DFT results

amorphous InGaZnO_x (In/Ga/Zn molar ratio 5/1/6), O atom (bonded to 1 In and 2 Ga at 1.85 to 2.17 Å), pristine structure from quench run 2 / HSE06 on r2SCAN geometries (remark: such values missed their lab check; a learned potential made the glass) / C_Q (e²qQ/h) of ¹⁷O 3.72 MHz
amorphous InGaZnO4 of low density (5.24 g/cm³), O atom (bonded to 1 Ga and 3 Zn; 2.95 Å from the defect) at interstitial H (charge +1; as a hydroxyl; nearest metals Ga at 2.5 Å, Zn at 2.7 Å, In at 2.9 Å, Ga at 3.0 Å and In at 3.0 Å) / HSE06 on r2SCAN geometries (remark: such values missed their lab check; a learned potential made the glass) / C_Q (e²qQ/h) of ¹⁷O -3.52 MHz
amorphous InGaZnO_x (In/Ga/Zn molar ratio 4/2/3), O atom (bonded to 3 In; 2.65 Å from the defect) at interstitial H (charge +1; as a hydroxyl; nearest metals In at 2.6 Å, In at 2.6 Å, In at 2.7 Å, Ga at 2.8 Å and In at 3.0 Å) / HSE06 on r2SCAN geometries (remark: such values missed their lab check; a learned potential made the glass) / C_Q (e²qQ/h) of ¹⁷O 6.07 MHz
amorphous indium gallium oxide with an atomic In:Ga ratio of 1:5, O atom (bonded to 3 Ga; 3.87 Å from the defect) at an O vacancy (charge +2; the missing O was bonded to 3 Ga; nearest metals Ga at 2.0 Å, Ga at 2.1 Å, Ga at 2.5 Å, In at 3.0 Å and Ga at 3.3 Å) / LAK on r2SCAN geometries (remark: such values missed their lab check; a learned potential made the glass) / C_Q (e²qQ/h) of ¹⁷O 6.19 MHz
amorphous InGaZnO_x (In/Ga/Zn molar ratio 1/3/2), O atom (bonded to 2 Ga and 1 Zn; 2.79 Å from the defect) at interstitial H (charge -1; as H on metal; nearest metals Zn at 1.7 Å, Zn at 2.1 Å, Ga at 2.5 Å, In at 3.2 Å and Zn at 3.4 Å) / LAK on r2SCAN geometries (remark: such values missed their lab check; a learned potential made the glass; usually not the lowest form at this charge) / C_Q (e²qQ/h) of ¹⁷O -3.66 MHz
amorphous InGaZnO_x (In/Ga/Zn molar ratio 2/1/1), O atom (bonded to 1 In and 2 Ga at 1.85 to 2.24 Å), pristine structure from quench run 2 / r²SCAN (remark: such values missed their lab check; a learned potential made the glass) / C_Q (e²qQ/h) of ¹⁷O 4.56 MHz / EFG asymmetry parameter η 0.63
amorphous InGaZnO_x (In/Ga/Zn molar ratio 1/2/1), O atom (bonded to 2 Ga at 1.79 to 1.81 Å), pristine structure from quench run 4 / r²SCAN (remark: such values missed their lab check; a learned potential made the glass) / C_Q (e²qQ/h) of ¹⁷O -6.06 MHz / EFG asymmetry parameter η 0.64
amorphous In-Ga-Zn oxide (In:Ga:Zn = 1:1:4), O atom (bonded to 1 In and 3 Zn; 3.66 Å from the defect) at an O vacancy (charge 0; the missing O was bonded to 4 Zn; nearest metals Zn at 1.7 Å, Zn at 1.8 Å, Zn at 2.0 Å, Zn at 2.1 Å and Zn at 2.8 Å) / r²SCAN (remark: such values missed their lab check; a learned potential made the glass; the sign means little, as η is near 1) / C_Q (e²qQ/h) of ¹⁷O -1.85 MHz / EFG asymmetry parameter η 0.92